Formula  System  Theory  Remark  Length of the shortest bond from chlorine to surface indium [Å]  d_max(Cl–In) to the surface [Å]  Height above the topmost non-hydrogen atom of the adsorbate-free surface [Å]
fluorinated bixbyite-type In2O3(111) with 3.4 F atoms/nm² in bridge sites  Cl atom (bonded to 2 In of the surface) of reacted SiMe3Cl (split into C3H9FSi (with F from the slab, with no bond to the surface) and Cl (on In)), surface coverage 0.56 nm⁻²  r2SCAN+rVV10  other products may be lower  2.62  2.75  0.5